First-principles data

an As vacancy near the interface of HfO2 on GaAs(110), 0.9 Å into the GaAs from interface 1, the upper (110) face of GaAs against HfO2, at a site bonded to 3 Ga + 1 Hf
functional: HSE06 hybrid DFT
remark: one site in one model; a metastable level; includes a wider rearrangement of the stack; the defect moves or rebonds away from this site; not converged with the cell's size; this method missed its lab check; includes rebonding
ET,vert(-1→-2) − EV(GaAs): 1.67 eV
relaxation energy after the vertical transition from charge -1 to -2: 0.54 eV
ET,vert(-2→-1) − EV(GaAs): 0.20 eV
relaxation energy after the vertical transition from charge -2 to -1: 0.93 eV
mass-weighted displacement ΔQ between charge states -1 and -2: 12.8 amu^½ Å